Calculated properties

Crystal & Case & Theory & Remark & Result \\
\hline
amorphous In-Ga-Zn-O (In:Ga:Zn = 2:1:3) & Zn atom (bonded to 4 O; 3.25 Å from the defect) at an O vacancy holding two H (charge 0; as two H on metals; the missing O was bonded to 2 In and 2 Zn; nearest metals In at 2.2 Å, In at 2.2 Å, Zn at 2.4 Å, Zn at 3.1 Å and Zn at 3.1 Å) & LAK on r2SCAN geometries & such values missed their lab check; a learned potential made the glass & quadrupole coupling C_Q of ⁶⁷Zn 30.6 MHz \\
tin-doped ZrO₂ in the polar Pca2_1 phase, Sn on 6.25% of cation sites & (111) film with εxx = εyy = -2% in the film plane, one Zr₃₀Sn₂O₆₄ SQS supercell, homogeneous reversal, former spacer layers carrying the polarization afterwards and former polar layers acting as spacers & r2SCAN+rVV10 & - & mean travel of the anions relative to the cations 0.603 Å; effective charge of an anion over its travel -1.97 e \\
cassiterite (SnO₂) & complex of a Ga-on-Sn substitution and an Al-on-Sn substitution, q = -1, S = 1/2, approximate Cs symmetry & HSE & - & net spin on all the Al atoms -0.01 electrons; net spin on all the Ga atoms -0.01 electrons; net spin on all the O atoms 1.02 electrons; net spin on all the Sn atoms -0.01 electrons \\
monoclinic ZrO₂ & complex of a N-on-O substitution and an Al-on-Zr substitution, charge +3, spin 1/2, on the O site with 3 Zr at a mean 2.09 Å, about C1 symmetry, nucleus: O with 1 N at 1.30 Å and 2 Zr at 2.18 to 2.40 Å, 1.3 Å from the atom with the most spin & r2SCAN on HSE06 geometries & in a test radical the isotropic part was over 25% off the all-electron value & isotropic ¹⁷O hyperfine coupling a -34.9 MHz; axial ¹⁷O hyperfine coupling b (A∥ = a + 2b) -41.3 MHz \\
single Pt atom adsorbed on the Ta(110) surface at a biaxial tensile strain of 1.5% & - & RPBE & the same calculation in r2SCAN+rVV10 missed its lab check on metal adatoms & adsorption energy from the free atom (negative if bound) -6.544 eV \\
elementary step HCOOH* → COOH* + H* on (CH₃)₃CN-covered Mo(110) with 2.9 preadsorbed (CH₃)₃CN per nm² & 1.75 nm² of surface per periodic cell & rev-vdW-DF2 & this method missed its lab check on clean surfaces' barriers & activation barrier from the adsorbed reactant 0.18 eV; reverse activation barrier from the separately adsorbed products 0.91 eV \\
gas-phase oxidative addition Mo(EtCp)2 + H2 → MoH2(EtCp)2 & - & transition-state theory with Eckart tunneling on ωB97M-V//ωB97X-D3(BJ) & this method missed its lab check on rates; needs a change of spin, so may be far slower; may be far slower at low pressure; a path in another spin may be far faster & log10 of the reaction probability per collision (100 °C, triplet path, high-pressure limit) -13.5; log10 of the reaction probability per collision (200 °C, triplet path, high-pressure limit) -11.2; log10 of the reaction probability per collision (300 °C, triplet path, high-pressure limit) -9.7; log10 of the reaction probability per collision (400 °C, triplet path, high-pressure limit) -8.6 \\
additional Br atom in a-Ta₂N & averaged over structural models, ZPE neglected & PBEsol on rescaled r2SCAN geometries & not checked against measurements; a cell of the glass isn't fully settled; a most stable site has a host atom moved to another place, and a lower one may have been missed; a site's energy may be too low, if the glass itself settled; a learned potential made the glass & solution energy at the most stable site (per atom, from Br2 gas) 0.00 eV \\
coherent epitaxial film of Al₀.₂₅Ga₀.₇₅N on the (0001) surface of GaN & Al atom (bonded to 3 N at 1.86 Å; 2.1 Å from the defect's centre; 4.0 Å into the Al0.25Ga0.75N from the interface at the Ga face (0001) of GaN) at an N vacancy (charge +1; 6.1 Å into the Al0.25Ga0.75N from the interface at the Ga face (0001) of GaN) in a stack & PBEsol ΔSCF on HSE06 geometries & atoms' shifts narrowly missed their lab check; one small model of the interface; the alloy is an ordered stand-in; the frozen core made Al's shifts 12% off in test molecules & core-level Al 2p binding-energy shift (relative to the same atom without the defect) 0.79 eV; initial-state part of the Al 2p shift (relative to the same atom without the defect) 1.10 eV; final-state (screening) part of the Al 2p shift (relative to the same atom without the defect) -0.31 eV \\
a-GaZnO (Ga:Zn = 2:1) & Ga atom (bonded to 4 O; 3.90 Å from the defect) at an O vacancy holding one H (charge -1; as H on metal; the missing O was bonded to 3 Ga; nearest metals Ga at 1.5 Å, Ga at 1.7 Å, Ga at 2.1 Å, Zn at 3.6 Å and Ga at 3.6 Å) & HSE06 on r2SCAN geometries & such values missed their lab check; a learned potential made the glass; metals trap two of the electrons & quadrupole coupling C_Q of ⁷¹Ga -18.9 MHz \\
ligand redistribution MoF₅(g) + SiH(CH₃)₃(g) → MoHF₄(g) + SiF(CH₃)₃(g) & - & ωB97M-V//ωB97X-D3(BJ) & not checked against measurements & reaction enthalpy at 298 K -70.4 kJ/mol; Gibbs energy of reaction at 100 °C and 1 bar -69.9 kJ/mol; Gibbs energy of reaction at 200 °C and 1 bar -70.1 kJ/mol; Gibbs energy of reaction at 300 °C and 1 bar -70.4 kJ/mol; Gibbs energy of reaction at 400 °C and 1 bar -70.8 kJ/mol \\
oxidative addition (OA) saddle point of the gas-phase reaction Mo(CH₂CHCHCH₂)₂ + H₂ → MoH₂(CH₂CHCHCH₂)₂ & triplet PES, step 2/2 & ωB97X-D3(BJ) & - & H-H distance (bond that the reaction breaks) 1.24 Å; H-H Mayer bond order (bond that the reaction breaks) 0.20; Mo-H distance (shorter bond that the reaction forms) 1.69 Å; Mo-H Mayer bond order (shorter bond that the reaction forms) 0.65; Mo-H distance (longer bond that the reaction forms) 1.70 Å; Mo-H Mayer bond order (longer bond that the reaction forms) 0.71 \\